First-principles data

KFeS₂ (space group #15) by DFT (r2SCAN) => bulk modulus B 31 GPa
InAlTe₂ (space group #160) by DFT (r2SCAN) => bulk modulus B 17 GPa
RuPo₂ (space group #58) by DFT (r2SCAN) => bulk modulus B 97 GPa
Cs₂Cd₃Te₄ (space group #62) by r2SCAN+rVV10 => bulk modulus B 20 GPa
CsRb₄SnP₃ (space group #14) by r2SCAN+rVV10 => bulk modulus B 20 GPa
Mg₄Cd₃ZnTe₈ (space group #81) by r2SCAN+rVV10 => bulk modulus B 41 GPa
MgSnO₂F₂ (space group #51) by DFT (r2SCAN) => bulk modulus B 147 GPa
Rb3K3BaHfNb6O21 (space group R3) by DFT (r2SCAN) => bulk modulus B 122 GPa
PoTe (space group #164) by r2SCAN+rVV10 => bulk modulus B 26 GPa
YScTe2 (space group R-3m) by DFT (r2SCAN) => bulk modulus B 66 GPa
MgZnAsI (space group #166) by DFT (r2SCAN) => bulk modulus B 23 GPa
Li₅Sc₄TiRh₄TlSn₅ (space group #82) by DFT (r2SCAN) => bulk modulus B 101 GPa
Ca₃LaBiTe₃ (space group #123) by DFT (r2SCAN) => bulk modulus B 43 GPa
RbLi2ErBr4Cl2 (space group C2) by r2SCAN+rVV10 => bulk modulus B 16 GPa
SnGeS2 (space group P21/c) by r2SCAN+rVV10 => bulk modulus B 33 GPa
Hf₂Te (space group #12) by DFT (r2SCAN) => bulk modulus B 85 GPa
Cs₂NaAs₃O₉ (space group #198) by DFT (r2SCAN) => bulk modulus B 16 GPa
MgNi₆As₄ (space group #187) by DFT (r2SCAN) => bulk modulus B 152 GPa
Fe₅NbO₁₀ (space group #2) by r2SCAN+U => bulk modulus B 193 GPa
LuB₂C₂ (space group #127) by DFT (r2SCAN) => bulk modulus B 193 GPa
FeV₂O₆ (space group #14) by r2SCAN+U => bulk modulus B 44 GPa
Cd₅GeAs₂S₄ (space group #115) by DFT (r2SCAN) => bulk modulus B 60 GPa
Ir3InB (space group Pm-3m) by DFT (r2SCAN) => bulk modulus B 256 GPa
Na₃Cu₃SeS₂ (space group #63) by r2SCAN+rVV10 => bulk modulus B 52 GPa